| Compound | Symmetry | Method | Result |
|---|---|---|---|
| HfCaRb2Te4 | P2/m | r2SCAN+rVV10 | mean atomic volume 35.5 Å3/atom |
| Au2CaO4 | I41/a | r2SCAN shifted to the HSE06 gap | absorption threshold for vertical transitions at α = 1 μm⁻¹ 3.71 eV; computed optical absorption onset relative to E_g 0.35 eV; absorption threshold for vertical transitions at α = 10 μm⁻¹ 4.23 eV; direct-transition absorption coefficient α(589 nm) 0.00 per μm; maximum theoretical PV efficiency for a 0.5-micrometer-thick absorber (direct absorption only) 0.7 % |